DFT results

With r2SCAN+rVV10, we obtain for non-crystalline Al32.8La7.2O60 (remark: a learned potential made the glass) a constant-volume specific heat (harmonic approximation, 500 K) of 0.745 kJ/(kg K) and a constant-volume specific heat (harmonic approximation, 600 K) of 0.781 kJ/(kg K).

Calculations on amorphous Zr29Ti28Sr23Si20 oxide with r2SCAN+rVV10 (remark: a learned potential made the glass) yield a constant-volume specific heat (harmonic approximation, 100 K) of 0.218 kJ/(kg K), a constant-volume specific heat (harmonic approximation, 150 K) of 0.330 kJ/(kg K), a constant-volume specific heat (harmonic approximation, 200 K) of 0.417 kJ/(kg K), a constant-volume specific heat (harmonic approximation, 250 K) of 0.483 kJ/(kg K), a constant-volume specific heat (harmonic approximation, 300 K) of 0.534 kJ/(kg K) and a constant-volume specific heat (harmonic approximation, 400 K) of 0.601 kJ/(kg K).

With r2SCAN+rVV10, we obtain for non-crystalline La25Ta10.7O64.3 (remark: a learned potential made the glass) a constant-volume specific heat (harmonic approximation, 100 K) of 0.153 kJ/(kg K), a constant-volume specific heat (harmonic approximation, 150 K) of 0.216 kJ/(kg K), a constant-volume specific heat (harmonic approximation, 200 K) of 0.260 kJ/(kg K), a constant-volume specific heat (harmonic approximation, 250 K) of 0.291 kJ/(kg K), a constant-volume specific heat (harmonic approximation, 300 K) of 0.313 kJ/(kg K) and a constant-volume specific heat (harmonic approximation, 400 K) of 0.340 kJ/(kg K).

Calculations on non-crystalline GeSbTe (atomic ratio Ge:Sb:Te = 20:13:67) with r2SCAN+rVV10 (remark: a learned potential made the glass) yield a constant-volume specific heat (harmonic approximation, 500 K) of 0.213 kJ/(kg K) and a constant-volume specific heat (harmonic approximation, 600 K) of 0.214 kJ/(kg K).

With r2SCAN+rVV10, we obtain for non-crystalline GeTeSe (atomic ratio Ge:Te:Se = 26:24:50) (remark: a learned potential made the glass) a constant-volume specific heat (harmonic approximation, 500 K) of 0.275 kJ/(kg K) and a constant-volume specific heat (harmonic approximation, 600 K) of 0.277 kJ/(kg K).

Calculations on amorphous Ge31Si13In12Se44 with r2SCAN+rVV10 (remark: a learned potential made the glass) yield a constant-volume specific heat (harmonic approximation, 500 K) of 0.325 kJ/(kg K) and a constant-volume specific heat (harmonic approximation, 600 K) of 0.328 kJ/(kg K).

Calculations on non-crystalline Si–La–B–O–N (24.1 at.% Si, 11.1 at.% La, 1.9 at.% B, 53.5 at.% O and 9.4 at.% N) with r2SCAN+rVV10 (remark: a learned potential made the glass) yield a constant-volume specific heat (harmonic approximation, 100 K) of 0.200 kJ/(kg K), a constant-volume specific heat (harmonic approximation, 150 K) of 0.299 kJ/(kg K), a constant-volume specific heat (harmonic approximation, 200 K) of 0.379 kJ/(kg K), a constant-volume specific heat (harmonic approximation, 250 K) of 0.445 kJ/(kg K), a constant-volume specific heat (harmonic approximation, 300 K) of 0.498 kJ/(kg K) and a constant-volume specific heat (harmonic approximation, 400 K) of 0.577 kJ/(kg K).

With r2SCAN+rVV10, we obtain for non-crystalline AsSe (atomic ratio As:Se = 28:72) (remark: a learned potential made the glass) a constant-volume specific heat (harmonic approximation, 500 K) of 0.315 kJ/(kg K) and a constant-volume specific heat (harmonic approximation, 600 K) of 0.316 kJ/(kg K).

Calculations on Co0.72B0.09P0.19 glass with r²SCAN (remark: a learned potential made the glass) yield a constant-volume specific heat (harmonic approximation, 500 K) of 0.480 kJ/(kg K) and a constant-volume specific heat (harmonic approximation, 600 K) of 0.488 kJ/(kg K).

Calculations on non-crystalline Si–B–Al–Ca–O–N (27.7 at.% Si, 7.9 at.% B, 3.3 at.% Al, 2.5 at.% Ca, 26.4 at.% O and 32.2 at.% N) with r2SCAN+rVV10 (remark: a learned potential made the glass) yield a constant-volume specific heat (harmonic approximation, 500 K) of 0.995 kJ/(kg K) and a constant-volume specific heat (harmonic approximation, 600 K) of 1.07 kJ/(kg K).

With r²SCAN, we obtain for a-CoFeSiB (atomic ratio Co:Fe:Si:B = 42:23:14:21) (remark: a learned potential made the glass) a constant-volume specific heat (harmonic approximation, 500 K) of 0.532 kJ/(kg K) and a constant-volume specific heat (harmonic approximation, 600 K) of 0.544 kJ/(kg K).

Calculations on non-crystalline GeTeSe (atomic ratio Ge:Te:Se = 8:27:65) with r2SCAN+rVV10 (remark: a learned potential made the glass) yield a constant-volume specific heat (harmonic approximation, 100 K) of 0.204 kJ/(kg K), a constant-volume specific heat (harmonic approximation, 150 K) of 0.235 kJ/(kg K), a constant-volume specific heat (harmonic approximation, 200 K) of 0.249 kJ/(kg K), a constant-volume specific heat (harmonic approximation, 250 K) of 0.257 kJ/(kg K), a constant-volume specific heat (harmonic approximation, 300 K) of 0.261 kJ/(kg K) and a constant-volume specific heat (harmonic approximation, 400 K) of 0.266 kJ/(kg K).

With r2SCAN+rVV10, we obtain for non-crystalline Si23.7Al5.6Sr4.5Li3.8O62.3 (remark: a learned potential made the glass) a constant-volume specific heat (harmonic approximation, 500 K) of 0.901 kJ/(kg K) and a constant-volume specific heat (harmonic approximation, 600 K) of 0.954 kJ/(kg K).

Calculations on non-crystalline Ta25.1Al4.8O70.1 with r2SCAN+rVV10 (remark: a learned potential made the glass) yield a constant-volume specific heat (harmonic approximation, 500 K) of 0.375 kJ/(kg K) and a constant-volume specific heat (harmonic approximation, 600 K) of 0.389 kJ/(kg K).

With r2SCAN+rVV10, we obtain for amorphous In12Te71S11Se6 (remark: a learned potential made the glass; the alloy has partly unmixed) a constant-volume specific heat (harmonic approximation, 100 K) of 0.178 kJ/(kg K), a constant-volume specific heat (harmonic approximation, 150 K) of 0.198 kJ/(kg K), a constant-volume specific heat (harmonic approximation, 200 K) of 0.207 kJ/(kg K), a constant-volume specific heat (harmonic approximation, 250 K) of 0.212 kJ/(kg K), a constant-volume specific heat (harmonic approximation, 300 K) of 0.215 kJ/(kg K) and a constant-volume specific heat (harmonic approximation, 400 K) of 0.218 kJ/(kg K).

With r2SCAN+rVV10, we obtain for amorphous Sn58Zn27W15 oxide (remark: a learned potential made the glass) a constant-volume specific heat (harmonic approximation, 500 K) of 0.443 kJ/(kg K) and a constant-volume specific heat (harmonic approximation, 600 K) of 0.458 kJ/(kg K).